Computed values

otherwise clean silicon (001)-(2×1) surface, reaction F* + H* → HF(g) (recombinative desorption) at the two atoms of one dimer (Si-F and Si-H), 2.36 nm² simulation cell; r2SCAN+rVV10; zero-point vibrational energy (ZPVE) correction to the reaction energy for forming the separated products: -0.04 eV